DFT (PBE) gives rhombohedral InZrN₂ [R-3m] a net magnetization of 0.00 μ_B/atom.

r2SCAN meta-GGA gives tetragonal NaTbMo₂O₈ [I-4] (remark: 4f moments left out) a net magnetization of 0.00 μ_B/atom.

HSE06 hybrid DFT predicts that hexagonal LaMgGeH [P-6m2] has a calculated minimum vertical gap between the valence and conduction bands of 0.86 eV, a mass density of 5.23 g/cc and a decomposition energy (negative if stable) of 11 meV per atom.

vdW-DF-cx predicts that rhombohedral Na₃O(N₃) [R-3m] has a net magnetization of 0.00 μ_B/atom.